Computed values

crystal, space group, system, method, remark, highest Γ-point phonon frequency [cm⁻¹]
SO3, P21/c, +0.75% biaxial strain in the (001) plane, SevenNet-l3i5+D3(BJ) (machine-learned potential), without LO-TO splitting, 1430
tetragonal ZnIn2ZrN4, I-4, cell parameters taken from ZnSc2ZrN4, HSE06, without LO-TO splitting, 722